Task: estimate the r²SCAN+rVV10 result for the reaction SiPh(OMe)3 → SiPh(OMe)2* + OMe* (SiPh(OMe)3 = trimethoxy(phenyl)silane) on non-crystalline HfO2 with 6.7 surface OH groups per square nanometer (1.19 nm² cell) (remark: one patch of a glass that a learned potential made; other bonds change too).
Answer: Si-O distance at the transition state (a bond that the reaction forms) 1.64 Å, O-Hf distance at the transition state (a bond that the reaction forms) 2.07 Å, Si-O distance at the transition state (a bond that the reaction breaks) 2.27 Å and lower bound on the transition state's imaginary frequency 80 cm-1

Task: estimate the RPBE ΔSCF on r²SCAN+rVV10 geometries result for an F atom (bonded to Si) of intact adsorbed SiF4 on clean W(110) surface (coverage 0.88 per nm²) (remark: not checked against measurements; partly dissociated, with a bond stretched by over 18%; at best metastable, as a reacted form is lower).
Answer: core-level F 1s binding-energy shift (relative to F bonded to Si in gaseous SiF4, after adding the adsorbate-free surface's work function) -4.01 eV

Task: estimate the transition-state theory on r²SCAN+rVV10 result for the reaction CH3* + H* → CH4(g) (recombinative desorption) at two neighbouring atoms of a step's edge (Ge-CH3 and Ge-H) on otherwise H-covered Si(001)-2×1 with unrebonded SB steps (4.73 nm² cell) (remark: this method missed its lab check on barriers; a spin crossing wasn't calculated; a state with two lone dangling bonds may have a lower, spin-polarized form).
Answer: log10 of the rate constant of crossing the barrier in s⁻¹ (400 °C) -5.1, log10 of the rate constant of crossing the barrier in s⁻¹ (600 °C) -0.9, log10 of the rate constant of crossing the barrier in s⁻¹ (800 °C) 1.7 and log10 of the rate constant of crossing the barrier in s⁻¹ (1000 °C) 3.5

Q: What does DFT (LDA) give for (Al, Ta) co-doped SrHfO3 perovskite (1 Al and 1 Ta on Hf sites per 8 f.u.) (lowest arrangement found, stress-free, space group P-1, pseudocubic axes a ≤ b ≤ c) (remark: not checked against measurements)?
A: The lattice constant a is 3.990 Å, the lattice constant b is 3.991 Å, the lattice constant c is 3.999 Å, the volume per formula unit is 63.69 Å³, the mean bond angle at the anions that join octahedra is 160.5 degrees and the largest deviation of a cell angle from 90° is 0.1 degrees.

Q: What does ωB97M-V/SMD//B3LYP-D4 give for the aqueous cleavage of the Ga-O bond of Ga(OH)2(H2O)-OZn(OH)(H2O)2 (a cluster model of an oxide of In, Ga, Zn or Sn, such as IGZO or ITO) by water (3 further explicit waters, in pure water, hydrolysis) (remark: this method missed its lab check; includes the metal's uptake of water; the metal may hold too few waters; forms with a further bridge, which can be much lower, were left out)?
A: The electronic energy of the reactant complex relative to the separated reactants is -69.0 kJ/mol, the electronic energy of the transition state relative to the separated reactants (Ga-O breaks) is -18.0 kJ/mol and the electronic energy of the product complex relative to the separated reactants is -60.0 kJ/mol.

Task: estimate the r²SCAN+SOC + Boltzmann transport with a constant mean free path result for ScRuGe [No. 189] (r2SCAN structure) (remark: the same calculation in r2SCAN missed its lab check; the mean Hall coefficient's sign depends on the scattering that is assumed; so anisotropic that a polycrystal's value can lie far from the mean; numerically unsure, as it hardly conducts in one direction).
Answer: ordinary weak-field Hall coefficient at 295 K (negative if electron-like) (field along a) -8.06 ×10⁻¹⁰ m³/C, ordinary weak-field Hall coefficient at 295 K (negative if electron-like) (field along c) 1.38 ×10⁻¹⁰ m³/C and ordinary weak-field Hall coefficient at 295 K (negative if electron-like) (averaged over directions) -4.91 ×10⁻¹⁰ m³/C

Task: estimate the optB88-vdW//rev-vdW-DF2 result for the reaction Mo(N(CH3)2)4(g) + 4 CH3OH(g) → Mo(s) + 4 HCN(g) + 4 CO(g) + 12 H2(g) + 4 CH3(g) (remark: this method missed its lab check, putting depositions too far uphill).
Answer: electronic reaction energy 19.13 eV, reaction free energy with each gas at 1 bar (200 °C) 3.18 eV, reaction free energy with each gas at 1 bar (300 °C) 0.57 eV and reaction free energy with each gas at 1 bar (400 °C) -2.06 eV

Q: What does DFT-r2SCAN give for an In atom (bonded to 5 O; 3.97 Å from the defect) at interstitial H (charge -1; as H on metal; nearest metals Zn at 1.6 Å, Zn at 1.7 Å, Ga at 2.7 Å, Zn at 3.1 Å and In at 3.1 Å) in a-InGaZnO4 at a low density of 5.24 g/cm³ (remark: such values missed their lab check, which had only other elements; a learned potential made the glass; usually not the lowest form at this charge)?
A: The quadrupole coupling C_Q of ¹¹⁵In is -342 MHz and the field-gradient asymmetry η is 0.81.

Q: What does HSE06 + Boltzmann transport with a constant mean free path give for CsCl-type YTl [No. 221] (r2SCAN structure) (remark: the same calculation in r2SCAN missed its lab check)?
A: The ordinary weak-field Hall coefficient at 295 K (negative if electron-like) is -2.01 ×10⁻¹⁰ m³/C.

Q: What does DFT-HSE06 give for an H-occupied O vacancy in amorphous In-Zn oxide with In:Zn = 1:1 (Fermi level at the conduction band minimum, against ½O2 and ½H2) (remark: a learned potential made the glass; not checked against measurements)?
A: The standard deviation over sites of the formation energy (charge +1) is 0.27 eV.

Q: What does CCSD(T)//ωB97X-D3(BJ) give for the gas-phase reaction e + ClOF → ClF + O⁺ + 2e (remark: not checked against measurements)?
A: The thermochemical threshold energy at 0 K is 15.12 eV.

Task: estimate the PBEsol ΔSCF on r²SCAN+rVV10 geometries result for an N atom (in C11H24HfN3; bonded to 2 C and Hf; one of 2 alike) of reacted HfCp(NMe2)3 (turned into C11H24HfN3 (with H from the slab, on O)) on amorphous SiO2 with 4.1 OH per nm² (coverage 0.69 per nm²) (remark: its lab check passed, but had no case like this; one small patch, and a learned potential made the glass; the surface is metastable, as it has a lower form; other products may be lower).
Answer: core-level N 1s binding energy (from the vacuum level of the adsorbate-free surface, calibrated to one measured line) 402.98 eV

Q: What does ωB97M-V//PBE0-D3(BJ) give for gaseous WCl5(PH3)?
A: The ground-state spin multiplicity is 2.

Task: estimate the transition-state theory on r²SCAN+rVV10 result for the reaction Si-O + HF → Si-F + H-O of one molecule with one Si-O bond in BSG dielectric containing four boron atoms per 15 silicon atoms (represented by Si30B8O72) (at one 1.63 Å bond picked as typical, with the attacked Si bonded to 4 O, and the leaving O to 2 Si at an angle of 124° to the bond) (remark: not checked against measurements; the glass is a bond-switching model; the highest of 2 saddles; no tunnelling or back reaction).
Answer: log10 of the prefactor in s⁻¹ (including the zero-point term, 900 °C) 11.9

Task: estimate the HSE06+rVV10 on r²SCAN+rVV10 geometries result for single Ru atom on suspended pristine single-layer 1H-MoS2, 6% biaxial tension applied (remark: the same calculation in r2SCAN+rVV10 missed its lab check; may not be converged).
Answer: energy relative to the free atom (at the transition state for passing through) -2.91 eV

Task: estimate the binary-encounter-Bethe (BEB) theory on Hartree-Fock orbitals with an ωB97M-V threshold result for gaseous SF3 (name: sulfur trifluoride) (remark: not checked against measurements).
Answer: electron-impact ionization rate coefficient (Maxwellian electrons, kT = 2 eV) 2.7e-17 m³/s, electron-impact ionization rate coefficient (Maxwellian electrons, kT = 3 eV) 3e-16 m³/s, electron-impact ionization rate coefficient (Maxwellian electrons, kT = 5 eV) 2.9e-15 m³/s and electron-impact ionization rate coefficient (Maxwellian electrons, kT = 10 eV) 2.2e-14 m³/s

Task: estimate the HSE06-D3(BJ)//r²SCAN+rVV10 with a ωB97M-V cluster correction result for the etch step (*N)2(*NH)Si(OH) + HF(g) + H2O(g) → (*N)2SiF(OH)···*NH2 + H2O(g) (HF adding across the Si-N back bond (to *NH), with H2O as the proton's relay) on (0001)-oriented β-Si3N4 covered by NH2 and NH species at respective areal densities of 6.0 and 6.0 per nm² (1.50 nm² cell) (remark: not checked against measurements; a better way to the gas may need less).
Answer: desorption energy of the gaseous product 0.67 eV

Q: What does DFT-r2SCAN give for Ge diffusing interstitially in monoclinic ZrO2 (path: the lowest for long-range travel within one plane, charge +4) (remark: a rival form or path lies close; not checked against measurements)?
A: The lowest principal value of the saddle's elastic dipole less the ground state's orientation average (positive if it expands the crystal) is -16.2 eV, the middle principal value of the saddle's elastic dipole less the ground state's orientation average (positive if it expands the crystal) is 8.6 eV and the highest principal value of the saddle's elastic dipole less the ground state's orientation average (positive if it expands the crystal) is 17.2 eV.

Task: estimate the B2GP-PLYP-D3(BJ)//ωB97X-D3(BJ) result for the gas-phase dissociative electron attachment e⁻ + MnCl(CO)4 → Mn(CO)4⁻ + Cl (remark: not checked against measurements; the double hybrid and the other functionals disagree).
Answer: thermochemical threshold energy at 0 K 0.40 eV

Q: What does ωB97M-V/SMD//B3LYP-D4 give for splitting of Si(OSiH3)(OH)2–CH3 (a cluster mimicking low-k organosilica) at the Si–C bond by OH⁻ under aqueous conditions (3 further explicit waters, etchant at 1 mol/L, associative path) (remark: this method missed its lab check; B3LYP-D4 and ωB97M-V disagree, so the saddle may be misplaced)?
A: The Gibbs energy barrier at 25 °C (largest rise from the reactants or any minimum reached first) is 125.5 kJ/mol, the log10 of the Eyring rate per bond in s⁻¹ (25 °C, 1 mol/L of etchant) is -9.2 and the log10 of the second-order Eyring rate constant per bond in L mol⁻¹ s⁻¹ (25 °C, dilute limit) is -8.1.

Task: estimate the ωB97M-V//ωB97X-D3(BJ) result for the gas-phase reaction between WOF4 and N2H4 yielding the addition product W(NH2NH)(OH)F4 (remark: not checked against measurements).
Answer: reaction enthalpy at 298 K -28.2 kJ/mol, Gibbs energy of reaction at 100 °C and 1 bar 36.7 kJ/mol, Gibbs energy of reaction at 200 °C and 1 bar 54.0 kJ/mol, Gibbs energy of reaction at 300 °C and 1 bar 71.0 kJ/mol and Gibbs energy of reaction at 400 °C and 1 bar 87.8 kJ/mol

Q: What does rev-vdW-DF2 give for an ordered monolayer of the thiol C12H26S (R-SH → RS* + ½ H2, R = dodecyl) on bare Ru(0001) surface (3.97 molecules per nm², 1 per cell) (remark: this kind of calculation missed its lab check)?
A: The monolayer thickness (from the uncoated surface's top atom to the molecules', not counting H) is 12.7 Å.

Q: What does B2GP-PLYP-D3(BJ)//ωB97X-D3(BJ) give for the electron-attachment-induced cleavage of vapor-phase RhHCl into neutral RhCl and the atomic hydrogen anion (remark: not checked against measurements)?
A: The thermochemical threshold energy at 0 K is 1.94 eV.

Task: estimate the DLPNO-CCSD(T)/CBS//B3LYP-D4 plus ωB97M-V/SMD solvation result for the aqueous cleavage of the Ge-H bond of GeH3-H by HF (3 further explicit waters, etchant at 1 mol/L, an alternative to the lowest path found, associative path) (remark: this method missed its lab check; ωB97M-V's barriers for Ge and SiGe are far above those from measured etch rates).
Answer: Gibbs energy barrier at 25 °C (largest rise from the reactants or any minimum reached first) 164.8 kJ/mol

Q: What does optB88-vdW//rev-vdW-DF2 give for the reaction Si2H6* → 2 SiH3* on Si-terminated C54-TiSi2(111) precovered with 3.7 N(CH3)2 per nm² (1.36 nm² cell) (remark: not checked against measurements; an adsorbed state may be short-lived; it may split as it lands)?
A: The reaction energy (each species adsorbed separately) is 0.08 eV.

Q: What does transition-state theory on PBE0-D3(BJ) on r²SCAN+rVV10 geometries give for one Ar atom in Al2O3 glass (remark: not checked against measurements; a learned potential made the glass; uncertain by an order of magnitude or more; a real film may be far more permeable; in some cells the gas only turns or shifts at the saddle, or a lower path may be missing)?
A: The log10 of the permeability in mol/(m s Pa) (dilute gas, 25 °C, median over 5 cells) is -98.0, the log10 of the permeability in mol/(m s Pa) (dilute gas, 200 °C, median over 5 cells) is -67.1 and the log10 of the permeability in mol/(m s Pa) (dilute gas, 400 °C, median over 5 cells) is -51.4.

Q: What does transition-state theory on PBEsol with r²SCAN+rVV10's prefactor give for one adsorbed Mo atom on an Pt(111) substrate (remark: the same calculation in r2SCAN+rVV10 missed its lab check on barriers)?
A: The rate per path of hopping in the easiest direction (25 °C) is 580000 s⁻¹, the rate per path of hopping in the easiest direction (100 °C) is 1.6e+07 s⁻¹, the rate per path of hopping in the easiest direction (250 °C) is 7.1e+08 s⁻¹ and the rate per path of hopping in the easiest direction (400 °C) is 5.8e+09 s⁻¹.

Task: estimate the DD-PBE0 result for an H-occupied O vacancy in amorphous In-Ga oxide with In:Ga = 1:2 (mean over sites, Fermi level at the conduction band minimum, against ½O2 and ½H2) (remark: a learned potential made the glass; not checked against measurements; some of its traps are shallow in r2SCAN, and may ionise in a larger cell).
Answer: formation energy (charge -1) 4.14 eV

Q: What does DFT-r2SCAN give for an O atom (bonded to 2 In and 1 Ga; 3.64 Å from the defect) at interstitial H (charge -1; as a hydroxyl; nearest metals Ga at 2.4 Å, In at 2.5 Å, Ga at 3.0 Å, In at 3.3 Å and Ga at 3.3 Å) in amorphous In-Ga-Zn oxide (In:Ga:Zn = 1:2:1) (remark: such values missed their lab check; a learned potential made the glass; metals trap two of the electrons, and in HSE06 such forms are almost never as stable as charge +1; includes a lasting rearrangement of the glass)?
A: The quadrupole coupling C_Q of ¹⁷O is 5.45 MHz and the field-gradient asymmetry η is 0.23.

Q: What does rev-vdW-DF2 give for the elementary step cyclo[C(C)CCHCHCH]_ads → CHCHCHC(C)C_ads at the Ni/Si-terminated NiSi(111) surface?
A: The C-C distance in the transition state (breaking bond) is 2.22 Å, the magnitude of the transition state's imaginary frequency (rigid slab) is 338 cm-1, the net Bader charge on the adsorbate in the transition state is -3.17 e and the zero-point correction to the forward barrier is -0.10 eV.

Q: What does rev-vdW-DF2 give for adsorbed cyclo[CH2CH2CH2CH2CH2CH2] on the Si-terminated Mo5Si3(110) surface (remark: this method missed its lab check)?
A: The adsorption energy (negative if bound) is -0.49 eV and the formation energy (against CH4(g) and H2(g)) is 3.32 eV.

Q: What does DD-PBE0 on r²SCAN geometries give for Sc_i in amorphous Al2O3 (charge +3, mean over cells) (remark: not checked against measurements; a learned potential made the glass; a lower path may be missing)?
A: The barrier to migrate 10 Å from its lowest site is 4.05 eV.